compound	space group	case	method	result
BaLaTe2	R-3m, no. 166	-	r2SCAN+SOC	mean density of states in a window of roughly ±0.2 eV centred on EF 0.517 states/eV per atom; average band velocity magnitude at EF 4.935 10⁵ m/s
Y3NiIn5	-	(10-10)-oriented film, about 13 Å thick (on the ordered crystal's own axes), with Cd for the outermost In	r²SCAN	workfunction 3.45 eV
(100) LaPdGeP surface	P4/nmm, no. 129	12.5 Å film	r²SCAN	surface energy γ 1.21 J/m^2
Nb2Mo2S3Se5	Cm, no. 8	nanosheet, 1 layer	r2SCAN+rVV10	ΔEf -0.91 eV per atom